Computed values

* bismuth oxyselenide in I4/mmm, tetragonal, Co(Bi), 1 in 10: r2SCAN total magnetization of the cell 2 Bohr magnetons, maximum site-projected spin moment 1.687 Bohr magnetons
* yttrium orthovanadate in I4_1/amd, tetragonal, Pd(Y), 1 in 8: LDA+U total magnetization of the cell 1 Bohr magnetons, maximum site-projected spin moment 0.556 Bohr magnetons
* ordered AlSb0.25P0.75 in P-43m, cubic: r2SCAN ne − no 0.000
* IrRb4O4 in C2/m, monoclinic: HSE06 smallest interatomic separation 1.905 Å
* C2NH8Br in P21/m: HSE06+D3 unit-cell edge length a 4.512 Å, b 6.129 Å, lattice parameter c 8.323 Å
* VLi6SbO8 in P2, monoclinic: LDA (remark: doubtful: it includes the strain energy of another functional's geometry) mixing energy relative to Li3VO4 and Li3SbO4 in the P2/c structure 13.28 meV atom⁻¹
* ordered W1.5Mo1.5Ni in P4mm, tetragonal: HSE03 mean density of states in a window of roughly ±0.4 eV centred on EF 0.703 states/eV per atom
* AsTe2 in P2_1, monoclinic: B1WC (remark: doubtful) computed widest DOS gap near the Fermi level EF 0.522 eV, computed energy gap between occupied and unoccupied states 0.522 eV
* hcp Ag in P63/mmc, (10-11) surface, 8.8 Å film: PBEsol mean density of states in a window of roughly ±0.2 eV centred on EF 0.291 states/eV per atom
* LiPd2 in Fd-3m: PBEsol mean density of states in a window of roughly ±0.4 eV centred on EF 0.439 states/eV per atom
* tungsten in Pm-3n, cubic, Ag(W) (14-fold site), 12.5% Ag: PBEsol mean density of states in a window of roughly ±0.4 eV centred on EF 0.692 states/eV per atom
* NiPd2 in C2/m, monoclinic: r2SCAN mean density of states in a window of roughly ±0.4 eV centred on EF 0.838 states/eV per atom, spin polarization P close to the Fermi level -55.71 %, maximum site-projected spin moment 1.147 Bohr magnetons